Formula  Symmetry  System  Method  Result
HfMoZrCN$_{2}$  Cmcm  at 8 GPa  TM  density of states within about 0.4 eV of the Fermi level 0.524 states/eV per atom
Ba2ZnAsSb  P21/m  -  HSE06  calculated band gap 0.9 eV